Simulation summary

According to r²SCAN, P21/c monoclinic HfO2 with cation-site V (3.12%) and anion-site N (1.56%) (stress-free, one quasi-random Hf31VO63N cell) has an orientationally averaged static dielectric constant, clamped cell of 18.3, a smallest principal value of εr^S (static) of 15.4, an intermediate principal value of the clamped static dielectric tensor of 19.2 and a greatest principal value of the static relative permittivity tensor at zero strain change of 20.2.
At the LAK ΔSCF on r²SCAN geometries level, a-In2O3 (defect-free, quenched sample 2) (remark: such values missed their lab check; a learned potential made the glass) shows a Δ(ΔBE) vs. crystalline In2O3 (mean O 1s BE minus mean In 3d BE) of -0.11 eV.
According to transition-state theory on optB88-vdW//r²SCAN+rVV10, the reaction MoCl5 → MoCl4* + Cl* at a full inhibitor layer of butylphosphonic acid (bound by BuPO3H2 + OH* → PC4H10O3* + H2O; 4.5 per nm²), less one molecule per cell, on hydroxylated monoclinic ZrO2(-111), with 4.5 bridging OH per nm² (1.33 nm² cell, gas at 10 Pa) (remark: not checked against measurements; an unconfirmed saddle; the reference layer relaxed to a lower form; with estimated vibrations) has a log k (base 10, k in s⁻¹) for the surface reaction from the adsorbed state at 400 °C of -0.7.
At the r²SCAN on r²SCAN+rVV10 geometries level, a C atom (bonded to H and 2 N; C-N 1.32 to 1.34 Å) of gaseous 1,2,4-triazole (isolated molecule) shows a Bader effective charge of carbon in the ground state of 1.09 e and a Bader charge of C with the core hole (hole charge included) of -0.22 e.